| Compound | Symmetry | Functional | Volume [Å³ per atom] |
|---|---|---|---|
| CaPdSi2Ge | I4mm | DFT-PBEsol | 18.1 |